Formula & Space group & Theory & Electronic DOS at the Fermi energy [per eV per atom] \\
\hline
Hf$_2$TaPt$_9$ & P4/mmm & r²SCAN & 0.54 \\